Q: What does PBEsol give for PbSnSi2O8 (Imm2, #44)?
A: The electron effective mass is 0.22 electron masses.

Q: What does rev-vdW-DF2 give for Sc2InGaO6 (P-3m1) (+0.8% biaxial strain in the (0001) plane)?
A: The electron effective mass is 0.29 electron masses.

Q: What does WC give for B1 NaF?
A: The electron effective mass is 0.56 electron masses.

Task: estimate the PBE+D4 result for AlB5N6 (R32, #155).
Answer: electron effective mass 0.98 electron masses

Q: What does PBE+D3(BJ) give for ordered In0.25Ga0.75S (P3m1, #156)?
A: The electron effective mass is 0.18 electron masses.

Task: estimate the PBE result for AgNO3 (R3m, #160).
Answer: electron effective mass 0.95 electron masses

Task: estimate the PBEsol result for HfO2 (Pca21) (-1% uniaxial strain along [100]).
Answer: electron effective mass 2.22 electron masses

Q: What does SCAN give for cubic perovskite CsCdBr3 (Pm-3m) (on the lattice of CsGeBr3)?
A: The electron effective mass is 0.19 electron masses.

Task: estimate the PBE result for PtAg2F6 (P-3m1, #164) (remark: doubtful).
Answer: electron effective mass 0.49 electron masses

Q: What does PBE+D3(BJ) give for Sn3ZnO4 (P4mm, #99)?
A: The electron effective mass is 0.49 electron masses.

Task: estimate the r²SCAN+D3(BJ) result for Zr2YNaO6 (Amm2, #38) (pressurized to 3 GPa).
Answer: electron effective mass 0.51 electron masses

Task: estimate the PBEsol result for ZnSrO2 (Pnma, #62) (remark: doubtful: this method may have relaxed the cell to another structure than the given one).
Answer: electron effective mass 0.30 electron masses